DFT results

r2SCAN run on PdCu₃Be₄(100) surface [I4/mmm, no. 139] finished: vacuum work function = 5.08 eV
r2SCAN run on Zr3S2 [P63/mmc], (20-23) surface finished: γ_surf = 1.77 J/m²